| crystal | symmetry | method | DOS within ~0.4 eV of E_F [states/eV per atom] |
|---|---|---|---|
| Cu12Zn3Sn | P4/mmm | r2SCAN | 0.271 |